compound & space group & case & method & remark & result \\
\hline
Mg₂Cu₃Sb & #166 & - & r²SCAN & without LO-TO splitting & highest-frequency Γ mode without LO–TO splitting 271 cm^-1 \\
C₂BiO₃ & #12 & biaxially strained by -2.4% in the (100) plane, cell otherwise fixed & rVV10 & - & E(ε) − E(0) 9.538 meV atom⁻¹; average in-plane stress (tensile positive) -4.736 GPa \\
ordered Ni₄Sn₀.₅Ge₀.₅ & #12 & - & MACE-MPA-0 (machine-learned potential) & - & lowest zone-centre optic mode frequency (negative when imaginary) 77.15 cm^-1 \\
TiGeO₄ & #119 & -2.4% (110) biaxial strain & HSE & - & computed band-gap energy 4.1 eV \\